First-principles data

CoPtAg₂Al₄ (space group P4mm) by GGA-PBEsol => magnetic moment per atom 0.1 μ_B/atom
Pd₁₂AuSn₃ (space group P4/mmm), -1% uniaxial strain along [001] by r²SCAN => unit cell dimension a 4.023 Å, unit-cell parameter c 15.76 Å, density 11.91 g cm⁻³, nearest-neighbor distance averaged over all atoms 2.798 Å, minimum distance from Pd to its nearest neighbors 2.774 Å, maximum first-shell bond length around palladium 2.846 Å
BaAlAsPO₈ (space group P3m1), +3.6% shear strain between [1-100] and [0001] by HSE => density of states within about 0.4 eV of the Fermi energy 0.410 states/eV per atom, ΔE vs. the undeformed cell 0.264 meV/atom, stress in shear 0.579 GPa
ScOBr (space group Pmmn) by HSE06+D3(BJ) => computed Eg 4.9 eV
AlW₈ (space group I4/mmm) by MACE-MPA-0 (machine-learned potential) => stiffness matrix element C44 119.0 GPa, Voigt-Reuss-Hill Poisson ratio ν_VRH 0.335, polycrystalline longitudinal sound velocity 5.122 km s⁻¹, transverse sound velocity vt of the polycrystalline aggregate 2.550 km s⁻¹, θD from the mean sound velocity 338.5 K
ordered Sr₀.₅Ca₀.₅MgAg₂ (space group Pmm2), +1.2% biaxial strain in the (010) plane by r²SCAN => unit cell dimension a 4.810 Å, b-axis lattice constant 7.056 Å, unit-cell parameter c 5.842 Å, density 5.091 g cm⁻³, nearest-neighbor distance averaged over all atoms 2.911 Å, minimum distance from Ca to its nearest neighbors 3.176 Å
HfPtS4 (space group P1), at 3 GPa by r²SCAN0 => computed minimum direct energy gap 2.313 eV
Lu₆O₃N₂ (space group C2/m) by r²SCAN => E_f -2.4 eV atom⁻¹